DFT results

Formula & Symmetry & Theory & Atomic volume [Å3/atom] \\
\hline
Rb4CaP & #129 & r2SCAN meta-GGA & 61.4 \\